Simulation summary

Task: estimate the r²SCAN result for MoOsSi (space group Pnma).
Answer: formation enthalpy -0.28 eV atom⁻¹

Q: What does r2SCAN+rVV10 give for NaGaSeS (space group Cc, monoclinic)?
A: The formation enthalpy is -1.06 eV atom⁻¹.